First-principles data

C₂Ta₂Zr [C2/c, #15], (131) surface / DFT-r2SCAN / WF 3.71 eV
SnTaTi₂ [Fm3̄m, #225] / DFT-r2SCAN / largest atom-resolved magnetic moment 0.64 μ_B / saturation magnetisation μ_0M_s 0.00 T / magnitude of the spin polarization at the Fermi level 0.00 % / lowest energy among non-FM spin configurations, referenced to FM -7 meV per magnetic atom
AsCu₃S₂Se₂ [C2, #5] / r2SCANh / calculated minimum direct band gap 0.50 eV / volumetric mass density 5.16 g/cm^3 / signed distance to the hull of all other phases (positive above) 7 meV atom⁻¹
Rb2Mg3H8 [R-3m], reaction: emptying_H2 / the RPA on a reaction (on r2SCAN's orbitals, with some energies from r2SCAN) (remark: from its rivals) / average H₂ desorption energy for complete release (RPA) 1.08 eV per molecule
CoNi₂Sc₄ [I4/mmm, #139] / DFT-r2SCAN / K0 85 GPa
CsS₄ [Pbcm, #57] / r2SCAN+rVV10 / magnetic moment 0.00 μB/atom
AlMnPt [P6₃/mmc, #194] / PBEsol+DMFT at 600 K with a fixed double counting, paramagnetic / paramagnetic DMFT band gap 0.0 eV / maximum root-mean-square z component of the instantaneous local moment in DMFT 3.77 μ_B / largest long-lived local moment along one axis in paramagnetic DMFT 3.64 μ_B
CaO₄V₂ [Fddd, #70] / r2SCAN+DMFT on the frontier bands at 600 K, paramagnetic / Eg (paramagnetic, frontier-band DMFT) 1.86 eV / persistent local magnetic moment (frontier-band DMFT) 2 μ_B; vs observed: CaO4V2 (calcium ferrite type, Pnma): optical gap = 0.07 eV (polycrystal, optical conductivity)